DFT results

| Formula | Symmetry | System | measured | Functional | Remark | Result |
|---|---|---|---|---|---|---|
| NbPt3 | Pm-3m | - | - | MACE-MPA-0 (machine-learned potential) | - | shear modulus (Hill average) 75.61 GPa; Young's modulus (Hill average) 204.6 GPa; elastic constant C11 321.6 GPa; elastic constant C12 186.6 GPa; elastic constant C44 81.58 GPa; Poisson's ratio (Hill average) 0.353 |
| ordered Ba0.5Sr0.5TiO3 | Amm2 | - | - | r²SCAN | without LO-TO splitting | highest zone-center phonon frequency 722 cm-1 |
| HfSiO4 | F-43m | +1% biaxial strain in the (111) plane | unstrained HfSiO4 (amorphous): band gap 6.0 eV | LDA | - | computed band gap 4.7 eV |
| ordered In0.5Ga0.5S0.125Se0.875 | P3m1 | biaxial ε_∥ = +1.5%, (0001) plane | - | PBEsol+D3 | doubtful: the gap is so narrow that the bands may be inverted | hole mass (harmonic mean over directions) 0.146 m_e |
| Ga6SbAs5 | P3m1 | - | - | PBEsol | - | computed band gap 0.0 eV |
| ordered Hf0.25Zr0.5Ti0.25Si | Pm | - | - | PBE | - | shortest distance from Hf to its first shell of neighbours 2.664 Å; longest distance from Hf to its first shell of neighbours 2.896 Å |
| GaLuO3 | P3m1 | biaxial ε_∥ = -2.4%, (0001) plane | - | PBEsol | doubtful | lattice constant a 3.224 Å; lattice constant c 6.605 Å; mean distance to the nearest neighbour 1.948 Å |
| Pb5SSe4 | I4/mmm | -2.25% biaxial strain in the (110) plane | - | PBEsol | - | volume 27 Å³/atom |